Calculations on the gas-phase reaction GeH3F → GeH3 + F with PBE0-D3(BJ) yield a Ge-F distance to the leaving ligand in the reactant of 1.739 Å, a total Wiberg-Mayer bond order to the leaving ligand of 0.66, a relaxed force constant of the bond that breaks of 424 N/m, a Bader charge on the leaving ligand in the reactant of -0.73 e and an electronic dissociation energy to unrelaxed fragments of 517 kJ/mol.

Calculations on surface-fluorinated bixbyite In<sub>2</sub>O<sub>3</sub>(111) (3.4 × 10¹⁴ bridging F/cm²) after HF uptake of 0.6 × 10¹⁴ cm⁻² (1.78 nm² cell) with HSE06//r2SCAN+rVV10 yield a shift of the vacuum level from the unmodified surface (against the potential deep in the slab) of -0.16 eV.

With HSE06, we obtain for wurtzite AlN with 25% Sc on the cation sublattice, the Sc atoms occupying only every other basal plane (stress-free, Al36Sc12N48 cell) (remark: the same calculation in r2SCAN+rVV10 missed its lab check) an optical permittivity perpendicular to c of 4.64 and an optical permittivity along c of 4.74.

With a collision-limit estimate on ωB97M(2)//PBE0-D3(BJ), we obtain for the gas-phase reaction SiH2F2 → SiHF2 + H (remark: not checked against measurements) a log10 of an upper bound on the high-pressure rate constant in s⁻¹ (200 °C) of -27.4, a log10 of an upper bound on the high-pressure rate constant in s⁻¹ (300 °C) of -19.6 and a log10 of an upper bound on the high-pressure rate constant in s⁻¹ (400 °C) of -14.1.